- (0 1 0) ordered Sc0.5In0.5N surface (Pmmn, #59), 9.1 Å film: rev-vdW-DF2 electron affinity (EA) 3.03 eV
- BiSbS3 (C2/m, #12), 2D sheet, 2 layers: PBE+rVV10L ionization potential (IP) 5.78 eV
- PtCu2 (Immm, #71): RPBE (remark: doubtful: it includes the strain energy of another functional's geometry) formation energy from the elements -0.12 eV atom⁻¹
- (1 0 0) ordered Al0.5Ga0.5N surface (Pca21, #29), 8.2 Å film: GGA-PBEsol ionization potential (IP) 5.76 eV
- Zr2NbMoC4 (P-1), N substituting for C (next to 2 Mo, 1 Nb and 3 Zr), 1 in 16: GGA-PBE energy of substitution -1.32 eV
- Ir3TeSe5 (Cm, #8): r2SCAN meta-GGA V/N 20.5 Å³ per atom
- BiTaS4 (Cm, #8): PBE+D3(BJ) (remark: doubtful) electronic density of states near the Fermi level (within about 0.2 eV) 0.268 states/eV per atom
- chalcopyrite CuAlTe2, mercury at the aluminum position (Hg_Al), 1 in 8: PET-OMAD-S (machine-learned potential) energy of substitution 0.79 eV
- Al7GaTe4Se4 (R3m): PBE+D4 (remark: doubtful: it includes the strain energy of another functional's geometry) formation energy from the elements -0.43 eV atom⁻¹
- ZrSe3 (P21/m, #11), 2D sheet, 2 layers: r2SCAN meta-GGA computed energy band gap 0.20 eV [observed: bulk ZrSe3 (ZrSe3 type, P21/m): optical gap 1.2 eV (optical absorption)]
- RuNi (P4/mmm), (110) surface, 5.5 Å film: PW91 computed energy band gap 0.00 eV
- Mg2Zn3S4Se (Cm, #8), neutral magnesium vacancy defect (Vac_Mg) (next to 4 S), 30-atom cell: GGA-PBEsol (remark: doubtful: the moment doesn't fit the electron count, so bands are partly filled on this k-mesh) net μ_spin per cell 1.667 Bohr magnetons, largest local spin magnetic moment μ_spin 0.206 Bohr magnetons